[PBEsol] tetragonal Gd3HfO in P-4m2, #115: magnetic moment per atom = 0.00 μB per atom
[HSE06] Ba5BiAsO2 in Cm: ΔH_f = -1.79 eV per atom
[PET-MAD-S 1.6 (machine-learned potential)] tetragonal YPd2Sn2 in I4/mmm, #139: second-order elastic constant C44 = 16.28 GPa, Poisson's ratio ν_H in the Hill approximation = 0.421, polycrystalline longitudinal elastic wave velocity v_l = 3.764 km s⁻¹, v_t (polycrystal) = 1.387 km s⁻¹, θ_D from the mean sound velocity = 167.7 K
[PBEsol] monoclinic K4ThO4 in C2/m, #12: static dielectric constant = 10.0